DFT results

Calculations on ZnTe (F-43m) with 6.25% of the Te atoms replaced by I (1.1×10²¹ cm⁻³) (periodic dopant array, charge state q = 0, cell fixed to the undoped r2SCAN+rVV10 lattice, no SOC) with HSE06 on r2SCAN geometries (remark: this method missed its lab check) yield a rise of the absorption edge (undoped host with as many electrons in rigid bands) of 0.815 eV, an optical effective mass (undoped host with as many electrons in rigid bands) of 0.276 m_e and a unscreened plasma energy (undoped host with as many electrons in rigid bands) of 2.35 eV.

Calculations on iodine-doped cubic-phase ZnS (F-43m) (I on 3.12% of S sites, 8.0×10²⁰ I atoms per cm³) (periodically repeated neutral dopants, lattice constants fixed at the undoped r2SCAN values, no SOC) with HSE06 on r2SCAN geometries (remark: this method missed its lab check; the sampled k-points may miss some valleys) yield a rise of the absorption edge (undoped host with as many electrons in jellium) of 1.065 eV, an optical effective mass (undoped host with as many electrons in jellium) of 0.419 m_e and a unscreened plasma energy (undoped host with as many electrons in jellium) of 1.62 eV.

Calculations on Ge-substituted InN (P63mc, In-site dopant fraction 1.39%, dopant density 4.5×10²⁰ cm⁻³) (periodically repeated neutral dopants, lattice constants fixed at the undoped r2SCAN values, no SOC) with LAK on r2SCAN geometries (remark: the same calculation in HSE06 missed its lab check) yield a rise of the absorption edge (undoped host with as many electrons in rigid bands) of 1.280 eV, an optical effective mass (undoped host with as many electrons in rigid bands) of 0.325 m_e and a unscreened plasma energy (undoped host with as many electrons in rigid bands) of 1.37 eV.

Calculations on InSb (F-43m) with Zn replacing 1.56% of the In atoms (2.3×10²⁰ cm⁻³) (periodic dopant array, charge state q = 0, cell fixed to the undoped r2SCAN+rVV10 lattice, no SOC) with TASK on r2SCAN geometries (remark: the same calculation in HSE06 missed its lab check) yield a rise of the absorption edge of 0.268 eV, an optical effective mass of the holes of 0.356 m_e and a unscreened plasma energy of 0.934 eV.

Calculations on GaSb (F-43m) with Be replacing 1.56% of the Ga atoms (2.7×10²⁰ cm⁻³) (periodic dopant array, charge state q = 0, cell fixed to the undoped r2SCAN+rVV10 lattice, no SOC) with TASK on r2SCAN geometries (remark: the same calculation in HSE06 missed its lab check) yield a rise of the absorption edge (undoped host with as many holes in rigid bands) of 0.322 eV, an optical effective mass (undoped host with as many holes in rigid bands) of 0.293 m_e and a unscreened plasma energy (undoped host with as many holes in rigid bands) of 1.14 eV.

With r2SCAN meta-GGA, we obtain for GaAlAs₂ (space group P-4m2) with 12.5% of the Al atoms replaced by Cd (1.4×10²¹ cm⁻³) (non-SOC calculation, ordered alloy host at its undoped r2SCAN lattice constants, periodic neutral impurity array) (remark: the same calculation in HSE06 missed its lab check) a rise of the absorption edge of 0.190 eV.

With LAK on r2SCAN geometries, we obtain for GaSb (F-43m) with Se replacing 1.56% of the Sb atoms (2.7×10²⁰ cm⁻³) (periodic dopant array, charge state q = 0, cell fixed to the undoped r2SCAN+rVV10 lattice, no SOC) (remark: the same calculation in HSE06 missed its lab check; the sampled k-points may miss some valleys) a rise of the absorption edge (undoped host with as many electrons in jellium) of 0.384 eV, an optical effective mass (undoped host with as many electrons in jellium) of 0.162 m_e and a unscreened plasma energy (undoped host with as many electrons in jellium) of 1.53 eV.

With TASK on r2SCAN geometries, we obtain for GaSb (F-43m) with Mg replacing 1.56% of the Ga atoms (2.7×10²⁰ cm⁻³) (periodic dopant array, charge state q = 0, cell fixed to the undoped r2SCAN+rVV10 lattice, no SOC) (remark: the same calculation in HSE06 missed its lab check) a rise of the absorption edge of 0.313 eV, an optical effective mass of the holes of 0.302 m_e and a unscreened plasma energy of 1.12 eV.

With TASK on r2SCAN geometries, we obtain for InSb (F-43m) with S replacing 1.56% of the Sb atoms (2.3×10²⁰ cm⁻³) (periodic dopant array, charge state q = 0, cell fixed to the undoped r2SCAN+rVV10 lattice, no SOC) (remark: the same calculation in HSE06 missed its lab check) a rise of the absorption edge (undoped host with as many electrons in rigid bands) of 0.963 eV, an optical effective mass (undoped host with as many electrons in rigid bands) of 0.175 m_e and a unscreened plasma energy (undoped host with as many electrons in rigid bands) of 1.33 eV.

With TASK on r2SCAN+rVV10 geometries, we obtain for γ-InSe (R3m) with As on 6.25% of the Se sites (1.1×10²¹ cm⁻³) (bulk layered crystal, periodic array of neutral dopants, site beside 3 In (in its layer's lower half, along z), at the undoped r2SCAN+rVV10 lattice, site symmetry 3m, no spin-orbit coupling) (remark: the same calculation in HSE06 missed its lab check; another form is close in energy, and other methods may prefer it) a rise of the absorption edge of 0.562 eV.

With r2SCAN meta-GGA, we obtain for GaSb (F-43m) with Cd replacing 1.56% of the Ga atoms (2.7×10²⁰ cm⁻³) (periodic dopant array, charge state q = 0, cell fixed to the undoped r2SCAN+rVV10 lattice, no SOC) (remark: the same calculation in HSE06 missed its lab check) a rise of the absorption edge of 0.277 eV, an optical effective mass of the holes of 0.312 m_e and a unscreened plasma energy of 1.10 eV.

With TASK on r2SCAN geometries, we obtain for MgZnO₂ (Pmc21) with 6.25% of the O sites occupied by F (2.6×10²¹ cm⁻³) (ordered alloy, periodic array of neutral dopants, site beside 2 Mg and 2 Zn, at the undoped r2SCAN lattice, site symmetry m, no spin-orbit coupling) (remark: the same calculation in HSE06 missed its lab check; another form is close in energy, and other methods may prefer it) a rise of the absorption edge (undoped host with as many electrons in rigid bands) of 1.508 eV, an optical effective mass (undoped host with as many electrons in rigid bands) of 0.599 m_e and a unscreened plasma energy (undoped host with as many electrons in rigid bands) of 2.47 eV.

With HSE06 on r2SCAN geometries, we obtain for ZnTe (F-43m) with 6.25% of the Zn atoms replaced by Na (1.1×10²¹ cm⁻³) (periodic dopant array, charge state q = 0, cell fixed to the undoped r2SCAN+rVV10 lattice, no SOC) (remark: this method missed its lab check) a rise of the absorption edge (undoped host with as many holes in rigid bands) of 0.465 eV, an optical effective mass (undoped host with as many holes in rigid bands) of 0.533 m_e and a unscreened plasma energy (undoped host with as many holes in rigid bands) of 1.70 eV.

With LAK on r2SCAN geometries, we obtain for ZnTe (F-43m) with Sb on 6.25% of the Te sites (1.1×10²¹ cm⁻³) (periodic array of neutral dopants, at the undoped r2SCAN+rVV10 lattice, no spin-orbit coupling) (remark: the same calculation in HSE06 missed its lab check) a rise of the absorption edge of 0.268 eV.

With TASK on r2SCAN+rVV10 geometries, we obtain for R3m γ-InSe with 6.25% P_Se (P concentration 1.1×10²¹ cm⁻³) (bulk, neutral dopants in a periodic supercell, site with 3 In neighbors below the layer midplane (along z), pristine r2SCAN+rVV10 lattice constants, 3m site symmetry, SOC neglected) (remark: the same calculation in HSE06 missed its lab check; another form is close in energy, and other methods may prefer it) a rise of the absorption edge (undoped host with as many holes in rigid bands) of 0.894 eV, an optical effective mass (undoped host with as many holes in rigid bands) of 0.694 m_e and a unscreened plasma energy (undoped host with as many holes in rigid bands) of 1.45 eV.

With TASK on r2SCAN geometries, we obtain for Br-substituted ZnO (P63mc, O-site dopant fraction 1.39%, dopant density 5.9×10²⁰ cm⁻³) (periodically repeated neutral dopants, lattice constants fixed at the undoped r2SCAN values, no SOC) (remark: the same calculation in HSE06 missed its lab check) a rise of the absorption edge (undoped host with as many electrons in rigid bands) of 0.882 eV, an optical effective mass (undoped host with as many electrons in rigid bands) of 0.398 m_e and a unscreened plasma energy (undoped host with as many electrons in rigid bands) of 1.43 eV.

Calculations on substitutionally Ce-doped Zn₂SnO₄ (P₄₁₂₂) (12.5% of Zn sites, 3.1×10²¹ cm⁻³) (neutral dopants periodically arranged on sites with 4-fold oxygen coordination, undoped lattice constants from r2SCAN, SOC omitted) with LAK on r2SCAN geometries (remark: the same calculation in HSE06 missed its lab check) yield a rise of the absorption edge (undoped host with as many electrons in rigid bands) of 1.902 eV, an optical effective mass (undoped host with as many electrons in rigid bands) of 0.575 m_e and a unscreened plasma energy (undoped host with as many electrons in rigid bands) of 2.72 eV.

Calculations on antimony-doped rutile GeO₂ (P42/mnm), 4.17% Ge-site substitution, 1.5×10²¹ cm⁻³ (periodically repeated neutral dopants, lattice constants fixed at the undoped r2SCAN values, no SOC) with r2SCAN meta-GGA (remark: the same calculation in HSE06 missed its lab check) yield a rise of the absorption edge (undoped host with as many electrons in rigid bands) of 1.523 eV, an optical effective mass (undoped host with as many electrons in rigid bands) of 0.492 m_e and a unscreened plasma energy (undoped host with as many electrons in rigid bands) of 2.05 eV.

Calculations on In₂O₃:Sb (Ia-3, [Sb] = 4.8×10²⁰ cm⁻³, 1.56% of In sites) (neutral dopants periodically arranged on sites with 6-fold oxygen coordination, undoped lattice constants from r2SCAN, SOC omitted) with LAK on r2SCAN geometries (remark: the same calculation in HSE06 missed its lab check) yield a rise of the absorption edge (undoped host with as many electrons in rigid bands) of 1.184 eV, an optical effective mass (undoped host with as many electrons in rigid bands) of 0.392 m_e and a unscreened plasma energy (undoped host with as many electrons in rigid bands) of 1.83 eV.

With r2SCAN meta-GGA, we obtain for ZnTe (F-43m) with I on 3.12% of the Te sites (5.6×10²⁰ cm⁻³) (periodic array of neutral dopants, at the undoped r2SCAN+rVV10 lattice, no spin-orbit coupling) (remark: the same calculation in HSE06 missed its lab check; the sampled k-points may miss some valleys) a rise of the absorption edge (undoped host with as many electrons in jellium) of 0.623 eV, an optical effective mass (undoped host with as many electrons in jellium) of 0.251 m_e and a unscreened plasma energy (undoped host with as many electrons in jellium) of 1.75 eV.

Calculations on R3m InGaZnO₄ with 11.1% of the In atoms replaced by Te (1.4×10²¹ cm⁻³) (crystalline, separate Ga and Zn layers, periodic dopants (q = 0, site sym. m), undoped r2SCAN cell, w/o SOC) with HSE06 on r2SCAN geometries (remark: this method missed its lab check; another form is close in energy, and other methods may prefer it) yield a rise of the absorption edge (undoped host with as many electrons in rigid bands) of 1.341 eV, an optical effective mass (undoped host with as many electrons in rigid bands) of 0.455 m_e and a unscreened plasma energy (undoped host with as many electrons in rigid bands) of 2.03 eV.

With LAK on r2SCAN geometries, we obtain for GaSb (F-43m) with Be replacing 3.12% of the Ga atoms (5.5×10²⁰ cm⁻³) (periodic dopant array, charge state q = 0, cell fixed to the undoped r2SCAN+rVV10 lattice, no SOC) (remark: the same calculation in HSE06 missed its lab check) a rise of the absorption edge of 0.494 eV, an optical effective mass of the holes of 0.329 m_e and a unscreened plasma energy of 1.52 eV.

Calculations on CdTe (F-43m) with Cu replacing 6.25% of the Cd atoms (9.0×10²⁰ cm⁻³) (periodic dopant array, charge state q = 0, cell fixed to the undoped r2SCAN+rVV10 lattice, no SOC) with LAK on r2SCAN geometries (remark: the same calculation in HSE06 missed its lab check) yield a rise of the absorption edge (undoped host with as many holes in rigid bands) of 0.373 eV, an optical effective mass (undoped host with as many holes in rigid bands) of 0.643 m_e and a unscreened plasma energy (undoped host with as many holes in rigid bands) of 1.39 eV.

Calculations on GaN (P63mc) with Zr on 6.25% of the Ga sites (2.7×10²¹ cm⁻³) (periodic array of neutral dopants, at the undoped r2SCAN lattice, no spin-orbit coupling) with HSE06 on r2SCAN geometries (remark: this method missed its lab check; dopant states pin the Fermi level, so the carrier count is an estimate) yield a rise of the absorption edge (undoped host with as many electrons in rigid bands) of 1.850 eV, an optical effective mass (undoped host with as many electrons in rigid bands) of 0.515 m_e and a unscreened plasma energy (undoped host with as many electrons in rigid bands) of 2.20 eV.